Calculated properties

Crystal; Symmetry; System; Method; Remark; Result
c-Si; -; interstitial Mn atom next to a substitutional Au dopant, charge +1, spin 3/2, about C3v symmetry, nucleus: Si with 4 Si at 2.34 to 2.42 Å and 1 Mn at 2.51 Å, 2.51 Å from the atom with the most spin, mean of 3 alike; HSE06 hybrid DFT; "may be spin-contaminated; sensitive to the k-mesh"; "net spin within the atom's Voronoi cell 0.042 electrons; site-projected net spin of s character (PAW sphere) -0.001 electrons; PAW-sphere p spin population of the atom 0.011 electrons; d contribution to the site's PAW-sphere spin magnetisation 0.003 electrons"
monoclinic Ga2O3; -; Si on the Ga site next to Mg on the Ga site, charge +1, spin 1/2, on the Ga site with 4 O at a mean 1.84 Å and the Ga site with 6 O at a mean 2.00 Å, about C1 symmetry, nucleus: Si with 4 O at 1.64 to 1.66 Å, part of the defect, 4.48 Å from the atom with the most spin; r²SCAN on HSE06 geometries; -; net spin within the atom's Voronoi cell 0.000 electrons
4H-SiC; -; Tc on the Si site, 4H polytype, charge 0, spin 1/2, on the quasi-cubic site of Si, about C1 symmetry, nucleus: Si with 4 C at 1.88 to 1.89 Å, 3.09 Å from the atom with the most spin, mean of 2 alike; DD-PBE0 on HSE06 geometries; -; net spin within the atom's Voronoi cell 0.017 electrons
zincblende InP; No. 216; Na on the In site, charge -1, spin 1/2, about C3v symmetry, nucleus: P with 3 In at 2.50 to 2.51 Å and 1 Na at 2.66 Å, 4.55 Å from the atom with the most spin, mean of 3 alike; DD-PBE0 on HSE06 geometries; -; net spin within the atom's Voronoi cell 0.022 electrons
ordered Hf0.5Zr0.5O2; No. 7; Sc on the Hf site next to Al on the Zr site, polar orthorhombic phase, Hf and Zr in alternate (001) planes, charge -1, spin 1/2, about C1 symmetry, nucleus: Hf with 7 O at 2.02 to 2.28 Å, 3.22 Å from the atom with the most spin; HSE06 hybrid DFT; this charge is never the stable one; "net spin within the atom's Voronoi cell -0.003 electrons; d contribution to the site's PAW-sphere spin magnetisation -0.002 electrons"
m-ZrO2; -; Pt on the Zr site, charge -1, spin 1/2, about C1 symmetry, nucleus: Pt with 6 O at 1.98 to 2.29 Å, part of the defect and with the most spin; PBEsol on HSE06 geometries; this charge is never the stable one; net spin within the atom's Voronoi cell 0.582 electrons
monoclinic HfO2; No. 14; Ta on the Hf site next to Ba on the Hf site, charge -2, spin 1/2, about C1 symmetry, nucleus: Hf with 7 O at 2.04 to 2.24 Å, 4.02 Å from the atom with the most spin; r²SCAN on HSE06 geometries; -; net spin within the atom's Voronoi cell 0.006 electrons
zincblende GaP; No. 216; Ge on the P site, charge 0, spin 1/2, about C1 symmetry, nucleus: P with 4 Ga at 2.36 to 2.39 Å, 3.8 Å from the atom with the most spin; DD-PBE0 on HSE06 geometries; sensitive to the k-mesh; net spin within the atom's Voronoi cell 0.054 electrons